Calculated properties

Q: What does harmonic transition-state theory on optB88-vdW//rev-vdW-DF2 give for CH3* → CH2* + H* on CH3-precovered Ru(0001) (6.9 CH3/nm²) (1.02 nm² surface supercell) (remark: the same calculation in rev-vdW-DF2 missed its lab check on clean surfaces' barriers)?
A: The log10 of the rate constant of the forward reaction in s⁻¹ at 200 °C is 6.6, the log10 of the rate constant of the forward reaction in s⁻¹ at 300 °C is 7.7, the log10 of the rate constant of the forward reaction in s⁻¹ at 400 °C is 8.5 and the log10 of the reverse rate constant in s⁻¹ at 300 °C, per site at unit coverages is 10.9.

Task: estimate the LAK on r²SCAN geometries result for a Zn atom (bonded to 4 O; 3.54 Å from the defect) at an O vacancy holding two H (charge 0; as two H on metals; the missing O was bonded to 2 In and 1 Ga; nearest metals Ga at 1.8 Å, In at 2.3 Å, Zn at 2.8 Å, In at 2.9 Å and Zn at 3.5 Å) in amorphous InGaZnO4 (cooled at 270 K/ps) (remark: such values missed their lab check; a learned potential made the glass; includes a lasting rearrangement of the glass).
Answer: QCC C_Q for Zn-67 -9.2 MHz

Q: What does ωB97M-V//r²SCAN+rVV10 with a CCSD(T) cluster correction give for the reaction C2H2(g) → C2H2* (addition to dangling bonds; one C atom bonds to each site) at the two atoms of one dimer (bare Ge and bare Ge) on Cl/Si(001)-(2×1), Cl-covered everywhere but the reaction site (surface cell area 2.36 nm²) (remark: not checked against measurements)?
A: The energy of adsorption before reaction, with negative values for bound states is -0.71 eV and the energy of reaction, from isolated reactants to product is -2.22 eV.

Task: estimate the r²SCAN+rVV10 result for the reaction O-H* + Ru(EtCp)(dmpd) → O-Ru(dmpd)* + EtCpH (first ligand exchange; dmpd = 2,4-dimethylpentadienyl) on α-cristobalite SiO2(101) with 4.9 Q3 silanols (single Si-OH) per nm² (surface cell area 1.63 nm²).
Answer: Bader charge on the reacting O atom in the transition state -1.58 e, Bader charge on the reacting H atom in the transition state 0.14 e and Bader charge on the reacting Ru atom in the transition state 0.82 e

Task: estimate the PBEsol on HSE06 geometries result for Co substituting for Hf (Co_{Hf}) in monoclinic HfO2 (P21/c, No. 14) (Q = -1, S = 2, ~C1).
Answer: net spin magnetization summed over all Co sites 2.94 electrons, net spin magnetization summed over all Hf sites 0.04 electrons and net spin magnetization summed over all O sites 1.02 electrons

Task: estimate the HSE06 on r²SCAN geometries result for an O atom (neighbours In at 2.09 Å (which has 5 O), In at 2.17 Å (6 O), In at 2.22 Å (5 O); 3.27 Å from the defect) at an O vacancy (charge +1; the missing O was bonded to 3 In; nearest metals In at 2.3 Å, In at 2.4 Å, In at 2.8 Å, In at 3.0 Å and In at 3.2 Å) in amorphous In-Zn oxide (In:Zn = 5:1) (remark: a learned potential made the glass; it may ionize in a larger cell; this form is never the stable one in HSE06).
Answer: l = 0 component of the spin population in the atom's PAW augmentation sphere 0.006 electrons and p-electron spin moment of the atom within its PAW sphere 0.046 electrons

Task: estimate the optB88-vdW//rev-vdW-DF2 result for Mo(PhEt)2 adsorbed on Mo(110) precovered with 9.1 H per nm² (1.75 nm² cell, PhEt: ethylbenzene) (remark: the same calculation in rev-vdW-DF2 missed its lab check on clean surfaces).
Answer: adsorption energy ΔE_ads (exothermic negative) -1.82 eV and weakening of adsorption relative to the clean surface (positive if weaker) 0.28 eV

Task: estimate the HSE06 on r²SCAN geometries result for an In atom (bonded to 5 O; 3.19 Å from the defect) at an O vacancy (charge 0; the missing O was bonded to 2 In and 1 Ga; nearest metals In at 1.6 Å, In at 1.8 Å, Ga at 2.8 Å, In at 3.2 Å and In at 3.9 Å) in amorphous In-Ga-Zn oxide (In:Ga:Zn = 4:1:1) (remark: such values missed their lab check, which had only other elements; a learned potential made the glass; includes a lasting rearrangement of the glass).
Answer: nuclear quadrupole interaction constant C_Q(¹¹⁵In) 168 MHz